DFT results

* hydroxylated monoclinic HfO2(001), with 7.6 bridging OH per nm², then modified (OH replaced by Cl: 0.9 per nm²), recoil ejection of Cl from the surface, kick along the outward normal to the Cl atom, which has 2 Cl-Hf bonds to the surface and is outermost, 1.06 nm² cell at 0 K: r2SCAN molecular dynamics (remark: not checked against measurements; it probably comes clear as an ion, and the cost of making it neutral is counted; from the kinematics of one elastic head-on hit from behind, so not a sputtering threshold) incident He ion energy Ei at which T_max reaches the recoil threshold 17.7 eV, incident Ne ion energy Ei at which T_max reaches the recoil threshold 6.99 eV, incident Ar ion energy Ei at which T_max reaches the recoil threshold 6.49 eV, incident Kr ion energy Ei at which T_max reaches the recoil threshold 7.73 eV, incident Xe ion energy Ei at which T_max reaches the recoil threshold 9.65 eV, electron energy at which the maximum energy transfer T_max equals the threshold recoil energy 95.5 keV